Simulation summary

HSE06-D3(BJ)//r²SCAN+rVV10 gives the etch step (*Si)SiF3 + HCl(g) → *SiH + SiClF3(g) (HCl breaking the last Si-Si back bond) on Si(111) with a single hydrogen atom chemisorbed on each first-layer silicon atom (1.15 nm² cell) (remark: its k-points omit Γ, so the gap may be too wide) a slab LUMO energy vs. vacuum after reaction, with any gas-phase product removed of -3.45 eV.
HSE06-D3(BJ)//r²SCAN+rVV10 gives the etch step (*O)SiF3 + CH3F(g) → *OCH3 + SiF4(g) (CH3F breaking the last Si-O back bond; once the site has reacted with 1 HF) on amorphous SiO2 with 4.1 F per nm² (at the Si that starts bonded to F at 1.56, F at 1.57, F at 1.57 and O at 1.61 Å, whose 1.61 Å bond breaks, 1.45 nm² cell) (remark: one edge is a state of the slab's back; one patch of a glass that a learned potential made; one site of one small amorphous model; the surface is metastable, as it has a lower form) a slab LUMO energy vs. vacuum after reaction, with any gas-phase product removed of -2.04 eV.
HSE06-D3(BJ)//r²SCAN+rVV10 gives the etch step (*Ge)GeHCl2 + HF(g) → *GeH + GeHCl2F(g) (HF breaking the last Ge-Ge back bond) on Ge(111) with a single hydrogen atom chemisorbed on each first-layer germanium atom (1.25 nm² cell) (remark: its k-points omit Γ, so the gap may be too wide) a slab LUMO energy vs. vacuum after reaction, with any gas-phase product removed of -3.06 eV.